Simulation summary

When the reaction GaCl3(g) → GaCl2* + Cl* (dissociative adsorption; GaCl2 goes to the Al atom and Cl to the N atom) at two bonded surface atoms (bare Al and bare N) on clean AlN(11-20) (1.07 nm² cell) is calculated with RPBE//r2SCAN+rVV10 (remark: r2SCAN+rVV10 missed its lab check on barriers), the energy barrier relative to the adsorbed reactants is 2.73 eV and the transition-state energy relative to the separated reactants is 0.73 eV.
When the reaction O-H* + O-AlMe2* → (O)2AlMe* + CH4 (later ligand exchange; following O-H* + AlMe3 → O-AlMe2* + CH4; the grafted Al is bonded to two O and one OH of the surface) on hydroxylated m-HfO2(001) surface with 7.6 nm⁻² of bridging OH (simulation cell of area 1.06 nm²) is calculated with rev-vdW-DF2//r2SCAN+rVV10 (remark: r2SCAN+rVV10 missed its lab check on barriers), the activation energy is 0.63 eV.
We ran HSE06-D3(BJ)//r2SCAN+rVV10 with a CCSD(T) cluster correction on the etch step (*N)2(*NH)SiF + HF(g) → (*N)2SiF2···*NH2 (HF adding across the Si-N back bond (to *NH); biaxially strained by +2%) on β-Si3N4(0001) with NH2 and NH coverages of 6.0 and 6.0 nm⁻² (in-plane cell area of 1.56 nm²) (remark: r2SCAN+rVV10 missed its lab check on barriers; a higher saddle may lie on the way) and found that its activation barrier relative to the adsorbed reactants is 1.50 eV.
When the etch step (*NH)2(*O)SiF + HF(g) → (*NH)2SiF2 + *OH (HF breaking the Si-O back bond) on amorphous Si2N2O with surface concentrations [NH2] = 1.7 nm⁻², [OH] = 3.4 nm⁻² and [NH] = 3.4 nm⁻² (starting coordination of the Si site: 1 F at 1.59 Å + 1 O at 1.64 Å + 2 N at 1.69, 1.71 Å, scissile bond 1.64 Å, A_cell = 1.18 nm²) is calculated with rev-vdW-DF2//r2SCAN+rVV10 (remark: r2SCAN+rVV10 missed its lab check on barriers; a higher saddle may lie on the way; its edge-sharing tetrahedra may be unusually reactive; one patch of a glass that a learned potential made; one site of one small amorphous model; the surface is metastable, as it has a lower form), the activation barrier relative to the adsorbed reactants is 1.79 eV.
When the reaction H2O(g) → OH* + H* (dissociative adsorption) at the two atoms of one dimer (bare C and bare C) on otherwise H-covered diamond(001)-2×1 (surface supercell of 1.01 nm²) is calculated with ωB97M-V//r2SCAN+rVV10 (remark: r2SCAN+rVV10 missed its lab check on barriers), the activation barrier relative to the adsorbed state is 1.00 eV, the transition-state energy relative to the separated reactants is 0.69 eV and the reverse activation barrier Ea(rev) is 3.80 eV.
When the reaction N-H* + BCl3 → N-BCl2* + HCl (first ligand exchange) on NH2-covered α-cristobalite SiO2(101) (coverage 4.9 nm⁻²) (simulation cell of area 1.63 nm²) is calculated with HSE06-D3(BJ)//r2SCAN+rVV10 (remark: r2SCAN+rVV10 missed its lab check on barriers; the surface is metastable, as it has a lower form), the energy barrier relative to the adsorbed reactants is 0.69 eV, the transition-state energy relative to the separated reactants is -1.03 eV, the Ea,rev (from adsorbed products) is 0.20 eV and the overall energy barrier including desorption (largest rise from any state to a subsequent one) is 1.06 eV.
When the reaction SH* → S* + H* (decomposition of an adsorbed fragment; the group's H moves to a surface P atom that is three or more bonds from its site, and its S atom bonds to a surface In atom that is two bonds from its site) at two bonded surface atoms (In-SH and P-H) on otherwise clean (110)-oriented InP surface (surface supercell of 1.47 nm²) is calculated with HSE06-D3(BJ)//r2SCAN+rVV10 (remark: r2SCAN+rVV10 missed its lab check on barriers), the ΔE‡ (from the start of the path) is 0.65 eV and the activation energy of the reverse step, largest rise from a minimum to a saddle is 0.09 eV.
We ran ωB97M-V//r2SCAN+rVV10 on the reaction H2O(g) → OH* + H* (dissociative adsorption; OH goes to the Ga atom and H to the As atom) at two top atoms that face each other across a trough (bare Ga and bare As) on clean GaAs(110) (1.35 nm² cell) (remark: r2SCAN+rVV10 missed its lab check on barriers) and found that its activation barrier relative to the adsorbed state is 1.12 eV, its transition-state energy relative to the separated reactants is 0.19 eV and its reverse activation barrier Ea(rev) is 0.35 eV.
We ran ωB97M-V//r2SCAN+rVV10 on the ligand transfer F* + SiFCl3 → Cl* + SiF2Cl2, which hands Cl to a top La atom (originally bonded to 9 F) on (0001)-oriented LaF3 surface (cell area 1.33 nm²) (remark: r2SCAN+rVV10 missed its lab check on barriers; a lower path may exist; other bonds change too) and found that its activation barrier relative to the adsorbed state is 0.43 eV, its transition-state energy relative to the separated reactants is -0.38 eV and its Ea,rev (from the adsorbed products) is 0.84 eV.
We ran HSE06-D3(BJ)//r2SCAN+rVV10 on the reaction OH* + N2H4 → NHNH2* + H2O (surface group's replacement) on hydroxyl-terminated β-Ga2O3(010), 5.8 terminal OH and 5.8 bridging OH per nm² (surface supercell of 1.37 nm²) (remark: not checked against measurements; the barrier may be largely the molecule's release from another site) and found that its activation barrier relative to the adsorbed state is 1.11 eV, its transition-state energy relative to the separated reactants is -0.29 eV and its activation energy of the reverse reaction starting from the adsorbed products is 0.03 eV.
We ran ωB97M-V//r2SCAN+rVV10 on the reaction SiH3* → SiH2* + H* (further dissociation; following SiH3(NiPr2) → SiH3* + NiPr2*; the grafted Si is bonded to one O of the surface) on bare anatase TiO2(101) (1.16 nm² cell) (remark: not checked against measurements) and found that its activation energy is 0.92 eV and its reverse activation barrier Ea(rev) is 0.07 eV.
We ran HSE06-D3(BJ)//r2SCAN+rVV10 on the ligand transfer F* + BF2Cl → Cl* + BF3, which hands Cl to a top Li atom (originally bonded to 5 F) on LiF(100) (1.18 nm² cell) (remark: r2SCAN+rVV10 missed its lab check on barriers; a lower path may exist; the saddle may be that of another motion) and found that its activation barrier relative to the adsorbed state is 1.80 eV, its transition-state energy relative to the separated reactants is 0.77 eV and its Ea,rev (from the adsorbed products) is 0.59 eV.
When the reaction Co(C5H5)(CO)* → Co(C5H5)* + CO* (further dissociation; following CoCp(CO)2 → Co(C5H5)(CO)* + CO*; the grafted Co is bonded to four Ta of the surface) on bare Ta(110) (1.23 nm² cell) is calculated with RPBE//r2SCAN+rVV10 (remark: not checked against measurements; a structure isn't fully relaxed; its electronic state is in doubt; the saddle may be that of another motion), the activation energy is 0.85 eV and the reverse activation barrier Ea(rev) is 1.05 eV.
When the ligand transfer F* + BBr3 → Br* + BFBr2, which hands Br to a top Al atom (originally bonded to 4 F and 2 O) on amorphous form of AlOF (cell area 1.39 nm²) is calculated with RPBE//r2SCAN+rVV10 (remark: r2SCAN+rVV10 missed its lab check on barriers; a lower path may exist; one site of one small amorphous model; the saddle may be that of another motion; the starting site has a lower form), the ΔE‡ relative to the initial state is 1.22 eV, the transition-state energy relative to the separated reactants is 1.49 eV and the Ea,rev (from the adsorbed products) is 0.25 eV.
When the reaction Ge-H* + Zr(NMe2)4 → Ge-Zr(NMe2)3* + HNMe2 (ligand exchange on a hydrogen-ended surface) on Ge(100)-(2×1), with one H on each dimer atom (1.28 nm² cell) is calculated with RPBE//r2SCAN+rVV10 (remark: not checked against measurements), the activation barrier relative to the adsorbed state is 0.08 eV, the transition-state energy relative to the separated reactants is 0.77 eV, the activation energy of the reverse step, largest rise from a minimum to a saddle is 0.30 eV and the overall energy barrier including desorption (largest rise from any state to a later one) is 0.77 eV.
When the reaction SiF4(g) → SiF3* + F* (dissociative adsorption; SiF3 goes to the Si rest atom and F to the Si adatom) at an adatom and the nearest rest atom (bare Si and bare Si) on bare Si(111) 2×2 surface with Si adatoms (simulation cell of area 1.54 nm²) is calculated with HSE06-D3(BJ)//r2SCAN+rVV10 (remark: r2SCAN+rVV10 missed its lab check on barriers), the energy barrier relative to the adsorbed reactants is 0.28 eV, the transition-state energy relative to the separated reactants is -0.03 eV, the reverse activation barrier Ea,r is 1.89 eV and the largest energy rise from any state to any later state along the reaction coordinate is 0.28 eV.